Computed values

We ran r²SCAN+rVV10 on Si on Se's site in Ge4SeS3 in P-1 (an ordered alloy) and found that its shortest Si–S bond length, q = +4 is 2.19 Å, its Si displacement from the ideal lattice site, charge state +4 is 2.25 Å, its shortest Si–S bond length, q = +2 is 2.25 Å, its Si displacement from the ideal lattice site, charge state +2 is 1.10 Å, its shortest Si–S bond length, q = +1 is 2.27 Å and its Si displacement from the ideal lattice site, charge state +1 is 1.04 Å.

We ran DD-RSH-CAM on interstitial Si in Zn4SeS3 in P-43m (an ordered alloy) and found that its shortest Si–S bond length, q = +2 is 2.24 Å, its shortest Si–S bond length, q = 0 is 2.06 Å and its shortest Si–S bond length, q = -1 is 2.13 Å.